Simulation summary

| formula | space group | system | method | remark | result |
|---|---|---|---|---|---|
| hydroxylated m-ZrO2(-111) slab carrying 4.5 bridging OH per nm² | - | reaction O-[C5H13O2Si]* + Hf(NMe2)4 → O-Hf(NMe2)3* + [C5H13O2Si]NMe2* (Hf(NMe2)4 = tetrakis(dimethylamido)hafnium) at a full inhibitor layer of trimethoxy(propyl)silane (bound by Si(nPr)(OMe)3 + H* → SiC5H13O2* + CH4O; 2.3 per nm²), less one molecule per cell,, 1.33 nm² cell, gas at 10 Pa | transition-state theory on optB88-vdW//r²SCAN+rVV10 | not checked against measurements; from a constrained structure, not a true saddle; the true top may be higher; with estimated vibrations | log10 k_fwd (k_fwd in s⁻¹, adsorbed reactant) at 250 °C -10.7 |
| α-cristobalite SiO2(101) surface carrying 4.9 fluorine atoms per nm² that has then adsorbed 0.6 HF per nm² | - | 1.63 nm² cell | r²SCAN+rVV10 | a rebuilt layer, which a real surface needn't reach | mean Bader charge of added F bonded to 1 Si -0.87 e; d_F-Si (avg.), added F bound to 1 Si 1.575 Å |
| In-Ga-Zn oxide (amorphous, 2:1:2 metal atomic ratio) | - | Zn atom (bonded to 5 O at 1.93 to 2.23 Å), defect-free, quenched sample 3 | r2SCAN | such values missed their lab check; a learned potential made the glass | C_Q(⁶⁷Zn) 35.6 MHz; ηQ 0.38 |
| V_O with added N near the a-Al2O3/a-InGaZnO4 interface | - | 2.0 Å into the amorphous Al2O3 from interface 1 | HSE06 | one site in one model; a metastable level; the glass itself may hold the carrier; includes a wider rearrangement of the stack; this method missed its lab check | E(+2/+1) − EV, with EV of amorphous InGaZnO4 2.15 eV; E(+1/0) − EV, with EV of amorphous InGaZnO4 1.91 eV |
| clean Si0.75Ge0.25(001)-(2×1) surface of a layer commensurate with the silicon lattice (−1.0% in-plane strain) | - | reaction SiH2Cl2(g) → SiHCl2* + H* (dissociative adsorption) at the two atoms of one dimer (bare Ge and bare Ge), 2.36 nm² cell | r²SCAN+rVV10 | not checked against measurements; one random arrangement of the alloy | adsorption energy before reaction (negative if bound) -0.47 eV; E(product) − E(separated reactants) -1.80 eV |
| gaseous AlH2Cl | - | name: chlorodihydridoaluminium | ωB97X-D3(BJ) | - | Al–H interatomic distance (central atom to ligand) 1.572 Å; interatomic distance d(Al-Cl) 2.096 Å; Cl–Al–H angle 118 °; H–Al–H angle 125 ° |
| YNi2B2C | I4/mmm | r2SCAN structure | r²SCAN + Boltzmann transport with a constant relaxation time | this method missed its lab check on Hall coefficients for a constant mean free path | ordinary low-field Hall coefficient RH for B ∥ a at 295 K (negative for electrons) -1.44 ×10⁻¹⁰ m³/C; ordinary Hall coefficient R0 in the low-field limit (T = 295 K, H ∥ c, negative for electrons) -1.70 ×10⁻¹⁰ m³/C; ordinary RH at 295 K (low-field limit, directional average, negative if electron-like) -1.53 ×10⁻¹⁰ m³/C |
| pristine tungsten (110) surface | - | one impact of a neutral 25 eV Ar atom, incident along the normal, aimed at a point 0.1 Å from the middle of the widest gap between the top atoms, on a line that passes 1.57 Å from W at the top and 1.73 Å from W at the top, slab at 0 K, depths below the host's highest atom, negative above it | r²SCAN molecular dynamics | one trajectory, not a mean | kinetic energy of the projectile at t = 57.6 fs 1.22 eV; kinetic energy of the projectile at t = 76.3 fs 3.69 eV; kinetic energy of the projectile at t = 90.8 fs 4.59 eV; kinetic energy of the projectile at t = 117.9 fs 4.86 eV; kinetic energy of the projectile at t = 131.3 fs 4.84 eV |